Computed values

We ran PBEsol on IrCo$_4$Al$_5$(110) surface (No. 123) (8.1 Å film) and found that its work function Φ is 5.01 eV.
We ran HSE06 on Fe$_2$CoB$_2$(101) surface (No. 127) (7.6 Å film) (remark: doubtful) and found that its work function Φ is 4.30 eV.
We ran PBEsol on Heusler HfPd$_2$Al(110) surface (No. 225) (6.7 Å film) and found that its work function Φ is 4.06 eV.
We ran PBEsol on ZrWGe(001) surface (No. 62) (12.4 Å film) and found that its work function Φ is 4.27 eV.